Calculations on Sr3InN3 (P63/m) with r²SCAN yield a NN In–N separation of 2.12 angstrom and a NN Sr–N separation of 2.61 angstrom.
With r²SCAN, we obtain for Nb2MoCr (#74) a NN Nb–Cr separation of 2.64 angstrom and a shortest Mo–Mo distance of 2.72 angstrom.